First-principles data

When CdNiIO6 [No. 163] is calculated with r²SCAN, the spacing between the uppermost valence band and the next one of like spin is 0.05 eV.
We ran r2SCAN+U+rVV10 on RbCoBr3 [No. 194] and found that its spacing between the uppermost valence band and the next one of like spin is 0.00 eV.
When La2CoSnO6 [No. 14] is calculated with r2SCAN+U, the spacing between the uppermost valence band and the next one of like spin is 0.01 eV.
When Sr3ZnCoO6 [C2/c] is calculated with r2SCAN+U, the spacing between the uppermost valence band and the next one of like spin is 0.02 eV.
We ran r²SCAN on Li2CrHf2S6 [No. 12] and found that its spacing between the uppermost valence band and the next one of like spin is 1.25 eV.
When K3Rh3NpS8 [No. 166] is calculated with r²SCAN, the spacing between the uppermost valence band and the next one of like spin is 0.31 eV.
When Cs2ZnVS4 [No. 70] is calculated with r2SCAN+rVV10, the spacing between the uppermost valence band and the next one of like spin is 0.01 eV.
When zircon-type YbAsO4 is calculated with r²SCAN, the spacing between the uppermost valence band and the next one of like spin is 0.00 eV.
We ran r2SCAN+U on MgNi(TeO3)2 [No. 15] and found that its spacing between the uppermost valence band and the next one of like spin is 0.12 eV.
When RbCuFe2Cl8 [C2/m] is calculated with r2SCAN+U+rVV10, the spacing between the uppermost valence band and the next one of like spin is 0.06 eV.
We ran r2SCAN+rVV10 on CsNpTiS4 [No. 2] and found that its spacing between the uppermost valence band and the next one of like spin is 0.01 eV.
When NaLa2WO6 [No. 14] is calculated with r2SCAN+U, the spacing between the uppermost valence band and the next one of like spin is 2.35 eV.
We ran r2SCAN+U+rVV10 on CsAgCoCl4 [No. 11] and found that its spacing between the uppermost valence band and the next one of like spin is 0.00 eV.
We ran r2SCAN+U on thortveitite-type Co2As2O7 and found that its spacing between the uppermost valence band and the next one of like spin is 0.00 eV.
We ran r2SCAN+U on K3WF8 [Cmc21] and found that its spacing between the uppermost valence band and the next one of like spin is 0.00 eV and its energy spacing ΔE between the α- and β-spin valence-band tops is 1.07 eV.
When KCoNpCl6 [P312] is calculated with r2SCAN+U+rVV10, the spacing between the uppermost valence band and the next one of like spin is 0.05 eV.
We ran r²SCAN on KLi6RuO6 [No. 166] and found that its spacing between the uppermost valence band and the next one of like spin is 0.00 eV.
When La3CuAl2O9 [No. 164] is calculated with r²SCAN, the spacing between the uppermost valence band and the next one of like spin is 0.17 eV.
When InIr2O6 [P21/m] is calculated with r²SCAN, the spacing between the uppermost valence band and the next one of like spin is 0.00 eV.
We ran r2SCAN+U on BaCo3(CO3)4 [No. 146] and found that its spacing between the uppermost valence band and the next one of like spin is 0.00 eV.
When NaBaCr2F9 [No. 14] is calculated with r2SCAN+U, the spacing between the uppermost valence band and the next one of like spin is 0.00 eV.
When Rb3NaNp2Te6 [No. 12] is calculated with r2SCAN+rVV10, the spacing between the uppermost valence band and the next one of like spin is 0.00 eV.
We ran r²SCAN on TlIrTeO6 [No. 74] and found that its spacing between the uppermost valence band and the next one of like spin is 0.11 eV.
When Mg30MnVO32 [No. 123] is calculated with r2SCAN+U, the spacing between the uppermost valence band and the next one of like spin is 0.00 eV and the energy spacing ΔE between the α- and β-spin valence-band tops is 1.02 eV.